DFT results

[r²SCAN] MgCrCo2P2(10-1) slab (P2_1/m): electron work function = 3.88 eV
[r²SCAN] CdZn7Se8 (F-43m): shear modulus = 27 GPa, E = 71 GPa
[r²SCAN] Ba4SrO4 (I4/m), (101) surface: electron work function = 2.42 eV
[r²SCAN] GeO (germanium monoxide) (R3), (2-1-13) surface plane: surface energy γ = 0.35 J/m²